Calculated properties

compound  system  method  remark  work function of the bare surface [eV]
bare (110)-oriented molybdenum surface  ordered monolayer of the thiol C8H18S (R-SH → RS* + ½ H2, R = octyl), packing density 3.58 molecules/nm², 1 per supercell  optB88-vdW on rev-vdW-DF2 geometries  not checked against measurements; noisy by about 0.05 eV  4.84
bare (100)-oriented copper surface  ordered monolayer of the phosphonic acid C4H11O3P (R-PO(OH)2 → RPO3H* + ½ H2, R = butyl), packing density 5.26 molecules/nm², 2 per supercell  BEEF-vdW on rev-vdW-DF2 geometries  not checked against measurements  4.74